DFT results

## GaTe, sheet
r²SCAN results
hole effective mass (harmonic mean over directions): 1.918 mₑ
average in-plane Young's modulus Y2D: 65.31 N/m

## Nb5S8, sheet, isotropic in-plane strain of +3.2%
WC results
DOS near EF (about ±0.2 eV): 0.463 states/eV per atom

## B1 HfN
TPSS results
DOS near EF (about ±0.2 eV): 0.308 states/eV per atom
Fermi velocity averaged over the Fermi surface: 10.73 10⁵ m/s

## PbHgOs4 (#187)
GGA-PBE results
DOS near EF (about ±0.2 eV): 1.169 states/eV per atom
spin polarization ratio near the Fermi energy: 1.44 %
highest spin magnetic moment among all atomic sites: 0.550 Bohr magnetons

## chalcopyrite GaCuTe2, +1.5% strain along the [001] axis, no transverse cell relaxation
GGA-PBE results
ΔE vs. the undeformed cell: 1.286 meV/atom
σ (uniaxial, tension positive): 1.019 GPa

## ScInN2 (P4/mmm), -3% uniaxial strain along [110], other dimensions held
GGA-PBEsol results
ΔE vs. the undeformed cell: 13.00 meV/atom
σ (uniaxial, tension positive): -12.25 GPa

## ordered In0.5Ga0.5Sb (#156), 1 GPa
PET-OMat-S (machine-learned potential) results
remark: without LO-TO splitting
highest Γ-point phonon frequency: 196 cm^-1

## NiCoSi4 (#123), under biaxial strain of -1% in the (001) plane
DFT-LDA results
DOS near EF (about ±0.2 eV): 0.191 states/eV per atom

## MoTi2HfO8 (#44)
MACE-MPA-0 (machine-learned potential) results
remark: without LO-TO splitting
highest Γ-point phonon frequency: 739 cm^-1

## AlIn2As2Sb (#44)
PET-OMat-S (machine-learned potential) results
average volume per atom: 30 Å³ per atom

## L12 GaFe3 (#221)
revPBE results
ΔHf: -0.1 eV atom⁻¹

## Y2ScGaN4 (R-3m)
MACE-MPA-0 (machine-learned potential) results
ΔHf: -1.3 eV atom⁻¹

## monoclinic Na2CO3, +3% strain along the [001] axis, no transverse cell relaxation
GGA-PBEsol results
remark: doubtful
hole effective mass (harmonic mean over directions): 2.828 mₑ

## HfSiO4 (P-6m2), +2% biaxial strain in the (10-10) plane, other dimensions held
r²SCAN results
ΔE vs. the undeformed cell: 13.61 meV/atom
avg. in-plane stress (+ = tension): 4.591 GPa

## ordered SnS0.75SeTe0.25 (#156), uniaxial [0001] strain of +3%
rev-vdW-DF2 results
calculated band gap Eg: 0.0 eV

## WCaSr2O6 (#59)
MACE-MPA-0 (machine-learned potential) results
wavenumber of the lowest-lying optical phonon at the Brillouin zone centre (negative if imaginary): -159.6 cm^-1

## B2NSb (#187)
vdW-DF2 results
remark: doubtful: it relaxed to a cell whose proportions differ from the given one's by over 8%
average volume per atom: 19 Å³ per atom

## PtHfSi (#216)
MACE-MPA-0 (machine-learned potential) results
ΔHf: -1.0 eV atom⁻¹

## Na2Te (#194)
DFT-LDA results
remark: doubtful: it includes the strain energy of another functional's geometry
ΔHf: -0.9 eV atom⁻¹
measured: Na2Te (Fm-3m): formation enthalpy = -84 kcal/mol (298 K)

## chalcopyrite MgSiAs2 (#122)
DFT-LDA results
average volume per atom: 23 Å³ per atom

## ordered Si0.5Sn0.5 (#164)
GGA-PBEsol results
density: 4.606 g/cm^3
mean NN distance: 2.532 Å
cell length a: 4.150 Å
lattice constant c: 7.097 Å
mean bond length between the Sn site and its 4 nearest neighbours: 2.691 Å

## GaCsOS (#25)
GGA-PBEsol results
density: 4.539 g/cm^3
mean NN distance: 2.247 Å
cell length a: 3.376 Å
b lattice parameter: 3.818 Å
lattice constant c: 7.114 Å
mean bond length between the S site and its 2 nearest neighbours: 2.286 Å

## ReSr3H7 (#194), uniaxial [0001] strain of -1.5%
HSE06@PBE results
calculated band gap Eg: 1.8 eV

## AlInZn3O6 (#160), uniaxial [0001] strain of +1%
r²SCAN results
average volume per atom: 11 Å³ per atom

## Mg2SrN2 (#99)
WC results
calculated minimum direct energy gap: 1.362 eV

## CrPdBa3O6 (#15)
PBE+U results
cell length a: 9.752 Å
b lattice parameter: 10.27 Å
lattice constant c: 7.066 Å
conventional unit-cell parameter β: 93.50 °

## MnCuP (P-62m)
rev-vdW-DF2 results
remark: doubtful: it includes the strain energy of another functional's geometry
ΔHf: -0.1 eV atom⁻¹

## ordered NaTa0.5Nb0.5O3 (#146)
DFT-LDA results
remark: doubtful
hole effective mass (harmonic mean over directions): 2.292 mₑ

## Sb2Se3, sheet, +1% uniaxial strain along the shortest lattice vector
GGA-PBEsol results
electron effective mass: 0.12 mₑ

## Ge2PbSiN4 (#82)
r²SCAN results
density: 6.700 g/cm^3
mean NN distance: 1.955 Å
cell length a: 5.288 Å
lattice constant c: 7.739 Å
mean bond length between the Pb site and its 4 nearest neighbours: 2.549 Å

## PbSiO3 (Pm-3m)
HSE06@PBE results
calculated band gap Eg: 2.5 eV

## ordered Rb0.6Na0.4Br (#139), under biaxial strain of +3% in the (001) plane
RPBE results
electron effective mass: 0.43 mₑ